Calculations on In2Si2O7 (space group P21/c) with r2SCANh yield a computed energy gap of 4.54 eV.
With DFT (r2SCAN), we obtain for the magnesium vanadium oxide Mg5V4O9 (space group P-31m) a computed energy gap of 1.66 eV.
Calculations on the cadmium titanium telluride Cd2TiTe4 (space group I-4) with hybrid DFT (HSE06) yield a computed energy gap of 1.25 eV.
With hybrid DFT (HSE06), we obtain for the osmium beryllium silicide OsBeSi (space group I4mm) a computed energy gap of 1.17 eV.
Calculations on CdAl3Sb3Te (space group Pmm2) with DFT (r2SCAN) yield a computed energy gap of 1.25 eV.
With hybrid DFT (HSE06), we obtain for MgPtO2(OH)2 (space group P21/c) a computed energy gap of 3.01 eV.
With r2SCANh, we obtain for Zn16Sn16As8P23N (space group P2) a computed energy gap of 1.14 eV.
With hybrid DFT (HSE06), we obtain for Sb2Te3 (space group P-3c1) a computed energy gap of 0.75 eV. Measurements on Sb2Te3 (rhombohedral, R-3m) find a band gap of 0.3 eV.